Simulation summary

compound, space group, system, theory, remark, result
β-Ga₂O₃, "C2/m, No. 12", "O-site Cl, ground-state configuration in each charge state", DD-r²SCAN, not checked against measurements, "Ω_rel for q = +1 with E_F at the valence-band maximum 9.6 Å^3; relaxation volume ΔV_rel of the +1 charge state, Fermi energy at the conduction band edge 16.7 Å^3; ∂E^f/∂ε_biax, (001) plane, tensile ε > 0, q = +1, E_F = VBM -103 meV/%; formation energy strain slope, uniaxial tension ∥ [100], q = +1, E_F − E_VBM = 0 -7 meV/%"
clean Ta(110), -, "ordered monolayer of the phosphonic acid C10H6F17O3P (R-PO(OH)2 → RPO3H* + ½ H2, R = 1H,1H,2H,2H-perfluorodecyl), 2.61 molecules/nm², 1 per cell", rev-vdW-DF2, not checked against measurements, grafting energy per molecule from the vapour onto the ungrafted surface (favourable when negative) -3.64 eV; grafting energy per unit area from the vapour onto the ungrafted surface (negative = favourable) -9.5 eV/nm²; WF of the uncoated surface 5.06 eV
gaseous C3F8, -, name: octafluoropropane, ωB97M-V//ωB97X-D3(BJ), "probably too low, as the hole spreads too widely", vertical ionization energy 13.39 eV
Pt₅CdAs, "P4/mmm, No. 123", r²SCAN geometry, PBEsol, -, average Fermi velocity 5.66 ×10⁵ m/s
electron-impact dissociative attachment of SbO₂ gas forming SbO and O⁻, -, -, r²SCAN-D4//ωB97X-D3(BJ), not checked against measurements, thermochemical threshold at 0 K 1.78 eV
gaseous bis(ethylcyclopentadienyl)ruthenium (Ru(EtCp)2), -, "C atom (bonded to 2 H and 2 C; one of 2 alike), isolated molecule", PBEsol ΔSCF on r²SCAN+rVV10 geometries, "its lab check passed, but lacked some of these elements", "C 1s binding energy (referenced to the vacuum level, calibrated to one measured line) 290.47 eV; C 1s binding energy shift relative to C bonded to 4 H in gas-phase CH₄ -0.37 eV"
Ti adsorbed on free-standing single-layer GaSe, -, -, HSE06, the same atoms are lower as another defect; not checked against measurements, binding energy of the free neutral atom to the sheet (positive if bound) 1.98 eV
bixbyite In₂O₃, -, "In-site vanadium, In(C2) site, q = +2, without phonon-carrier scattering, n_def = 1e20 cm⁻³", PBEsol (partly with r²SCAN force constants) + T-matrix and Boltzmann transport, the same calculation in r2SCAN missed its lab check on dopants that give free carriers; the defect's scattering is probably a little low, mode-averaged phonon-defect scattering rate at 0.5 THz with only the interatomic force constants (IFCs) perturbed 0.061 ns⁻¹; mode-averaged phonon-defect scattering rate at 1 THz with only the interatomic force constants (IFCs) perturbed 0.95 ns⁻¹; mode-averaged phonon-defect scattering rate at 1.5 THz with only the interatomic force constants (IFCs) perturbed 5.0 ns⁻¹; mode-averaged phonon-defect scattering rate at 2 THz with only the interatomic force constants (IFCs) perturbed 20 ns⁻¹; mode-averaged phonon-defect scattering rate at 3 THz with only the interatomic force constants (IFCs) perturbed 100 ns⁻¹; mode-averaged phonon-defect scattering rate at 4 THz with only the interatomic force constants (IFCs) perturbed 100 ns⁻¹